Simulation summary

## pair of neutral Tc and Ag atoms in vacuum, lowest electronic state found, relative to the separate atoms
scalar-relativistic r²SCAN results
remark: not checked against measurements; r2SCAN's free Tc atom has a configuration that isn't the lowest in CCSD(T)
interaction potential at an internuclear distance of 1.8 Å: 5.672 eV
interaction potential at an internuclear distance of 2 Å: 1.336 eV
interaction potential at an internuclear distance of 2.2 Å: -0.555 eV
interaction potential at an internuclear distance of 2.4 Å: -1.252 eV